First-principles data

Compound	Case	Method	Remark	log10 of the rate constant from the adsorbed state in s⁻¹ at 250 °C
amorphous SiO2 with 4.1 OH per nm²	reaction O-H* + Hf(MeCp)2Me(OMe) → O-Hf(MeCp)2(OMe)* + CH4 (Hf(MeCp)2Me(OMe) = methoxo(methyl)bis(methylcyclopentadienyl)hafnium) at a full inhibitor layer of butylphosphonic acid (bound by BuPO3H2 + OH* → PC4H10O3* + H2O; 3.4 per nm²), less one molecule per cell,, 1.45 nm² cell, gas at 10 Pa	transition-state theory on ωB97M-V//r2SCAN+rVV10	not checked against measurements; a spectator ligand has slipped on or left its metal; one patch of a glass that a learned potential made; the slab has a lower form; with estimated vibrations	-3.2